We ran r²SCAN on LaCuSn2 (Cmcm) and found that its net magnetic moment is 0.0 μB per atom.

We ran PET-MAD, by classical dynamics at 300 K on TiVC2 (R-3m) (temperature: 3200) and found that its linear thermal expansion at 300 K in dynamics under a universal potential is 10.8 10⁻⁶/K.

We ran r²SCAN on K2Li2PbO4 (potassium lithium lead oxide) (C2/m, #12) and found that its computed band gap is 2.1 eV.

We ran r²SCAN+rVV10 on RuPSe (P21/c) and found that its density is 7.10 g/cm³ and its cohesive energy is 5.02 eV/atom. When it is measured, the density is 7.14 g/cm³ (arsenopyrite type, 298 K, X-ray density).

When ThCoH3 (thorium cobalt hydride) (Cmcm, #63) is calculated with GGA-PBEsol, the net magnetic moment is 0.0 μB per atom.

We ran r²SCAN on Ti2ZnB2 (titanium zinc boride) (Pmmm, #47) and found that its largest atomic moment is 0.60 μB, its magnetisation is 0.00 T, its size of the spin polarisation at Fermi level is 0.0 % and its lead of parallel spins over the best other order is -3 meV per magnetic atom.

We ran r²SCAN on LaCoGe2 (Cmcm) and found that its volume is 19 Å³ per atom.

We ran r²SCAN on LaAuZnGe (Cmcm) (no spin) and found that its shear modulus is 30 GPa and its Young's modulus is 81 GPa.

We ran r²SCAN+U on Li4Ni3Fe4O11 (lithium nickel iron oxide) (Imm2, #44) and found that its computed band gap is 1.4 eV.

We ran r²SCAN on YMn3FeB (P6/mmm) and found that its net magnetic moment is 1.8 μB per atom.

We ran DD-r²SCANH with spin-orbit coupling on Li3AuS2 (Ibam) and found that its excess of the least direct gap over the band gap by DD-r2SCANH is 0.00 eV.

When (AsClF2)(AsCl2F) (P1, #1) is calculated with r²SCAN+rVV10, the strongest infrared line is 615 cm⁻¹, the strength of the strongest infrared line is 442 km/mol per formula unit, the strength per volume of all the infrared lines is 7.30 km/mol per Å³, the share of the strongest infrared line in the strength of all is 32 % and the highest vibration at Γ, without the longitudinal shift is 661 cm⁻¹.

When HfHg (Pm-3m) is calculated with r²SCAN, the density is 15.17 g/cm³, the energy above competing phases is 85 meV/atom, the cohesive energy is 3.45 eV/atom and the states at Fermi level is 0.12 per eV per atom.

We ran r²SCAN on Cu4MnS4 (I-42m) and found that its largest atomic moment is 3.44 μB, its magnetisation is 0.23 T, its size of the spin polarisation at Fermi level is 100 % and its lead of parallel spins over the best other order is 37 meV per magnetic atom.

When Ta2BeB6 (tantalum beryllium boride) (P6/mmm, #191) is calculated with r²SCAN, the volume is 9 Å³ per atom.

When Cs2MgTi5O12 (cesium magnesium titanium oxide) (C2, #5) is calculated with r²SCAN+rVV10, the computed least direct gap is 3.44 eV.